Computed values

| Formula | Symmetry | Method | Remark | net magnetic moment μ [μB per atom] |
|---|---|---|---|---|
| half-Heusler SnIrMn | - | HSEsol | in its own antiferromagnetic order | 0.00 |
| USi3 | Pm-3m, No. 221 | HSE06+D3 | in its own antiferromagnetic order | 0.00 |
| CrNaSi2O6 pyroxene | - | r2SCAN+D3 | - | 0.30 |
| C15 NbCo2 | Fd-3m | optB88-vdW | - | 0.00 |
| L12-ordered IrMn3 | - | HSE06 | - | 1.05 |
| Heusler MnRu2Si | - | revPBE | in its own antiferromagnetic order | 0.00 |
| C14 Os2Y | P63/mmc, No. 194 | rVV10 | - | 0.00 |
| MnSn2 | I4/mcm | BEEF-vdW | in its own antiferromagnetic order | 0.00 |